{"formula": "amorphous HfO2 with 6.7 OH per nm², then modified (OH replaced by F: 0.8 per nm²)", "case": "recoil ejection of HfF from the surface, kick along the outward normal to the group HfF as a whole, which has 6 Hf-O bonds to the surface and whose Hf lies 1.67 Å below the highest atom, 1.19 nm² cell at 0 K, one trajectory after a recoil of 15.4 eV", "xc": "r2SCAN molecular dynamics", "remark": "may be off, as the trajectory didn't conserve energy well; the fragment may still share charge with the slab where its flight was stopped; a learned potential made the glass", "perpendicular kinetic energy E⊥ of HfF at 13.3 fs [eV]": 13.57, "perpendicular kinetic energy E⊥ of HfF at 28.3 fs [eV]": 10.64, "perpendicular kinetic energy E⊥ of HfF at 44.8 fs [eV]": 8.08, "perpendicular kinetic energy E⊥ of HfF at 64.3 fs [eV]": 7.19, "perpendicular kinetic energy E⊥ of HfF at 82.3 fs [eV]": 5.99, "perpendicular kinetic energy E⊥ of HfF at 107.8 fs [eV]": 2.87}